Calculated properties

pristine Cu(111), reaction HfCpCl3 → HfCl3* + C5H5* (HfCpCl3 = trichloro(cyclopentadienyl)hafnium), 0.88 nm² cell, gas at 10 Pa by transition-state theory on r2SCAN+rVV10 (remark: this method missed its lab check on sticking probabilities; with estimated vibrations) => log10 of the forward prefactor in s⁻¹ at 250 °C, with the adsorbed state as the initial state 12.6, log10[k(250 °C)/s⁻¹] for the adsorbed precursor state reacting 2.8
amorphous Si3N4 with 4.3 NH2 and 4.3 NH per nm², reaction Mo(PhEt)2 → Mo(PhEt)* + PhEt (Mo(PhEt)2 = bis(ethylbenzene)molybdenum), 1.16 nm² cell by optB88-vdW//r2SCAN+rVV10 (remark: not checked against measurements; a structure isn't fully relaxed; its edge-sharing tetrahedra may be unusually reactive; one patch of a glass that a learned potential made; the slab has a lower form) => reaction energy between isolated reactants and isolated products 0.89 eV
amorphous SiO2 network averaging 1/6 OH group per Si atom (model stoichiometry Si36O75H6), reaction Si-OH + HF → Si-F + H2O of one molecule with one Si-OH bond, at one 1.6 Å bond picked for a low product, with the attacked Si bonded to 4 O, and the leaving O to 1 H and 1 Si at an angle of 118° to the bond by r2SCAN+rVV10 (remark: the glass is a bond-switching model) => calculated gamma-point energy gap of the simulation cell before exposure to the molecule 6.03 eV, calculated Γ-point band gap of the supercell in the pre-reaction complex 5.94 eV, calculated supercell band gap at Γ in the product state 6.07 eV
HBr on θ-TaN(0001), clean Ta-terminated slab, coverage 1.12 per nm², intact by vdW-DF2 (remark: the surface is metastable, as it has a lower form; at best metastable, as a reacted form is lower in r2SCAN+rVV10) => shortest adsorbate–surface Br–Ta distance 2.93 Å
silicon (Si) [Fd-3m], decohesion at a (111) layer of arsenic atoms substituting for silicon, 1.95 As per nm² or 1 per 4 primitive cells of the plane, neutral cell, cut between atomic planes 2.36 Å apart, with As in the crystal before cleaving by DFT (r2SCAN) => q_Bader(As) -1.06 e, closest As-Si contact 2.421 Å, length increase ΔL perpendicular to the sheet -0.01 Å
the gas-phase dissociative ionization e⁻ + Rh(C2H4) → Rh + C2H4⁺ + 2 e⁻ by CCSD(T)//ωB97X-D3(BJ) (remark: not checked against measurements; a ground state's spin is unsure; an atom's spin-orbit lowering may be too small) => thermodynamic energy threshold E_thr at 0 K 12.25 eV
BaNi2Al9 [P6/mmm], r2SCAN structure by r2SCAN + SOC + Boltzmann transport with a constant mean free path (remark: the same calculation in r2SCAN missed its lab check; a component's sign depends on the scattering that is assumed) => normal Hall coefficient at 295 K (low field along a, negative for n-type conduction) -1.17 ×10⁻¹⁰ m³/C, ordinary weak-field Hall coefficient at 295 K with the field along the c axis (negative for electron-like carriers) 2.83 ×10⁻¹⁰ m³/C, orientation-averaged normal Hall coefficient at 295 K (low field, negative for n-type conduction) 0.164 ×10⁻¹⁰ m³/C
pristine Pt(111), one impact of a neutral 6.8 eV Xe atom, incident at 30° from the normal, on a line that passes 0.61 Å from Pt at the top and 0.42 Å from Pt 2.3 Å below the top, slab at 0 K, depths below the host's highest atom, negative above it by r2SCAN molecular dynamics (remark: one trajectory, not a mean) => distance from the projectile to the nearest atom at 1.3 fs 4.45 Å, distance from the projectile to the nearest atom at 24 fs 3.85 Å, distance from the projectile to the nearest atom at 44.4 fs 3.35 Å, distance from the projectile to the nearest atom at 65 fs 2.91 Å, distance from the projectile to the nearest atom at 86.6 fs 2.60 Å, distance from the projectile to the nearest atom at 113.2 fs 2.14 Å
NiSi2 [Fm-3m], free-standing 2.87 nm thick (100) film, 21 atomic layers, both faces Si-terminated, 300 K, current along [011] by PBEsol on rescaled r2SCAN geometries (remark: not checked against measurements) => ballistic conductance per unit width at E − EF = -0.2 eV 19.0 G₀/nm, ballistic conductance per unit width at E − EF = -0.1 eV 20.4 G₀/nm, ballistic conductance per unit width at E − EF = +0.1 eV 24.4 G₀/nm, ballistic conductance per unit width at E − EF = +0.2 eV 24.3 G₀/nm
Cu3AsS4 [P-43m], r2SCAN structure by DFT (r2SCAN) => vF (Fermi-surface average) 3.86 ×10⁵ m/s
(110)-oriented rock-salt SrO/BaO superlattice, 3 and 1 cation planes in turn, stress-free by DFT (PBEsol) (remark: not checked against measurements) => energy relative to 0.75 rock-salt SrO + 0.25 rock-salt BaO 45.8 meV per formula unit
gas-phase ion-pair process e⁻ + HfF3(NH2) → HfF3⁺ + NH2⁻ + e⁻ by ωB97M-V//ωB97X-D3(BJ) (remark: not checked against measurements) => thermodynamic energy threshold E_thr at 0 K 12.00 eV
low quartz (silica), complex of a nitrogen-for-oxygen substitution and a copper interstitial defect, charge +2, spin 1, about C1 symmetry, nucleus: N with 2 Si at 1.76 to 1.77 Å and 1 Cu at 1.85 Å, part of the defect and with the most spin by hybrid DFT (HSE06) => p-projected spin magnetization within the atom's PAW sphere 0.616 electrons
wurtzite AlN with P on 2.08% of the anion sites, stress-free, Al48PN47 cell by r2SCAN+rVV10 => basal-plane static dielectric constant at fixed strain 7.91, static dielectric constant parallel to c at constant strain, ε∥^S 9.42
free-standing (100)-cut membrane of rutile-structured TiO2 (P42/mnm) comprising 6 cationic layers, 2×2 cell, with 3 HCl taken up on each face per 54 Å² cell by LDA on r2SCAN+rVV10 geometries (remark: not checked against measurements; these methods wrongly put other TiO2 phases below rutile) => ΔE vs. bulk rutile (P42/mnm) + free HCl at 0 K -7.4 meV per cation
2,2,6,6-tetramethyl-3,5-heptanedione (enol) adsorbed on W(110), with half a layer of O in threefold hollows (2×1), coverage 0.59 per nm², intact by r2SCAN+rVV10 => net atoms-in-molecules (Bader) charge on the adsorbate 0.04 e, ΔWF on adsorption -1.18 eV